First-principles data

CuCl(110), ligand transfer Cl* + CF3COOH → CF3COO* + HCl, which hands CF3COO to a top Cu atom (originally bonded to 3 Cl), surface area of 1.60 nm² per cell | rev-vdW-DF2//r2SCAN+rVV10 (remark: r2SCAN+rVV10 missed its lab check on barriers; no saddle was found; the ligand ends on another atom; the whole slab distorted, so it may not be the real surface) | Ea from the adsorbed state: 1.13 eV
single Ir adatom at a densely packed step edge of Rh(100) | transition-state theory on RPBE with PBEsol's prefactor (remark: the same calculation in r2SCAN+rVV10 missed its lab check on barriers; the prefactor is assumed, and may be tenfold off) | step-edge exchange rate per path for adatom descent at 25 °C: 0.012 s⁻¹ | step-edge exchange rate per path for adatom descent at 100 °C: 9.0 s⁻¹ | step-edge exchange rate per path for adatom descent at 250 °C: 16000 s⁻¹ | step-edge exchange rate per path for adatom descent at 400 °C: 1.1e+06 s⁻¹